1. amorphous Al2O3 slab carrying 7.2 F atoms per nm² of surface, etch step HCl(g) → Cl (on 1 Al) + H (on 1 O), with the surface's O-Al and O-Al parted (HCl splitting its H-Cl bond, starting over Al and O), simulation box with 1.11 nm² in-plane area: rev-vdW-DF2//r2SCAN+rVV10 (remark: not checked against measurements; one patch of a glass that a learned potential made; the surface is metastable, as it has a lower form) initial-state adsorption energy Ead (negative for binding) -0.64 eV
2. aqueous-phase Si-H cleavage reaction between HF and the Si(SiH3)3-H cluster representing silicon, associative attack at 1 molar etchant, with 2 more water molecules included explicitly: ωB97M-V/C-PCM//B3LYP-D4 (remark: this method missed its lab check; the change with temperature is unreliable) common logarithm of the transition-state theory (TST) rate per bond per second in 1 molar etchant at 80 °C -10.4
3. single Pt adatom at a square-microfacet (A-type) step on the Au(111) surface: r2SCAN+rVV10 closest Au contact distance at the base of the step 2.63 Å, net Bader charge at the bottom of the step -0.14 e, magnitude of the Hirshfeld spin moment at the step's foot 0.00 μ_B
4. Pd2Si in P-62m, free-standing 1.68 nm thick (10-10) film, 21 atomic layers, both faces Pd-terminated and cut 0.34 Å above the next Si layer, 300 K, current along [0001]: RPBE on rescaled r2SCAN geometries (remark: not checked against measurements) width-normalised Sharvin conductance GSh/W 7.40 G₀/nm, area-normalized ballistic conductance 0.336 ×10¹⁵ S/m², per-area ballistic conductance ratio (G/A)/(G/A)_bulk 0.708, conductivity relative to bulk at the same constant relaxation time 0.500
5. an extra Ag atom in hydrogenated amorphous carbon (a-C:H) with 36% H, charge -1, Fermi level at mid-gap, mean over cells' lowest sites: HSE06 on r2SCAN geometries (remark: not checked against measurements; the glass is a bond-switching model; the glass settled further in some cells) solution energy relative to a free Ag atom 0.73 eV
6. Al(CH3CH(CH2)CH3)2* + ZrCl4* → Al(CH3CH(CH2)CH3)2Cl* + ZrCl3* on Al-terminated D0_23 ZrAl3(110): r2SCAN+rVV10//rev-vdW-DF2 (remark: this method puts whole depositions too far uphill) surface reaction energy ΔE, each adsorbate in its own cell 0.64 eV
7. bare (100) surface of TiN, ordered monolayer of the carboxylic acid C7HF5O2 (R-COOH → RCOO* + ½ H2, R = pentafluorophenyl), molecules packed at 3.74 per nm², 2 to a cell: rev-vdW-DF2 ⟨N_bonds⟩ (molecule–surface) 2 per molecule, mean O_ads–Ti_surf bond length 2.08 Å
8. ZnGaInO4 in No. 10, complex formed by tungsten on the indium site and a missing zinc atom, Ga and Zn ordered in rows, charge 0, spin 1/2, on the In site with 6 O at a mean 2.19 Å, about C1 symmetry, nucleus: W with 7 O at 1.87 to 2.60 Å, part of the defect and with the most spin: HSE06 (remark: transition-metal guests' couplings missed their lab check; sensitive to the k-mesh; much of the isotropic part may be the PAW potential's error; the PAW potential made test molecules' isotropic parts too large; the orbital term is left out, and may be large; the isotropic part lacks core polarization; in a test radical the isotropic part was over 25% off the all-electron value) principal ¹⁸³W hyperfine coupling constant (smallest in magnitude) -106 MHz, tungsten-183 principal hyperfine parameter (middle by magnitude) -152 MHz, ¹⁸³W hyperfine coupling Azz (principal component with the largest absolute value) -230 MHz
9. a-SiO2 with 4.1 surface OH sites per nm², band of the torsion of OH bonded to Si (mixed with the motion of the slab's own bonds; skeletal bend at Si bonded to four O; the higher in wavenumber of 2 such; one mode per cell) at the reacting site after the step O-H* + SiMe3(OEt) → O-SiMe2(OEt)* + CH4, computational cell 1.5 nm² in area: rev-vdW-DF2 (remark: such values missed their lab check in r2SCAN+rVV10; one small patch, and a learned potential made the glass; the product may have lower forms; less sure, as it couples to atoms that were held) harmonic vibrational wavenumber ν̃ 785 cm⁻¹
10. reaction of Zn(C2H5)(NH2) with NH3 to form Zn(NH2)2 and C2H6 in the gas phase: ωB97X-D3(BJ) ΔS_rxn at 298 K and 1 bar -12.6 J/(mol K), ZPE correction to ΔH_rxn 2.3 kJ mol⁻¹
11. amorphous indium zinc oxide with an atomic In:Zn ratio of 1:2, O atom (bonded to 1 In and 3 Zn at 1.93 to 2.20 Å), quenched structure 7, no defects: r2SCAN (remark: such values missed their lab check; a learned potential made the glass) ¹⁷O quadrupolar coupling constant C_Q 1.16 MHz, EFG asymmetry parameter η 0.40
12. amorphous indium gallium oxide with an atomic In:Ga ratio of 2:1, metal with a share of the trapped electrons at an O vacancy (charge 0): r2SCAN ΔSCF (remark: not checked against measurements; a learned potential made the glass; some sites may ionize in a larger cell; some sites aren't minima in HSE06; some sites include a lasting rearrangement of the glass) mean In 3d core-level binding-energy shift over the 19 sites bonded to 5 O (relative to the In mean in the defect-free film) -0.32 eV